When a (10-1)-oriented surface of α-SrGeO3 is calculated with r2SCAN+rVV10, the semilocal electron affinity is 3.25 eV and the semilocal ionisation energy is 7.30 eV.
When B7AsP6 (space group C2, monoclinic) is calculated with r2SCAN meta-GGA, the shear modulus is 168 GPa and the Young's modulus is 377 GPa.